Computed values

r²SCAN+rVV10 gives AlSi6C6NH (P-3m1) (orbitals: Al C H N Si) a share of Si p at the bottom of a free layer's empty states of 0.00 %.